DFT results

[BEEF-vdW] CsRbNbVN4 (space group F-43m) (remark: doubtful: the cell and its end members may not have kept one structure): mixing enthalpy with respect to F4̄3m CsRbV₂N₄ and F4̄3m CsRbNb₂N₄ = 5.178 meV/atom